DFT results

formula, symmetry, functional, cell volume per atom [Å3/atom]
Pb3CdSTe3, #160, DFT (PBEsol), 29.7
Sc3CoAl3Ga2, P-62m, HSE12s, 17.0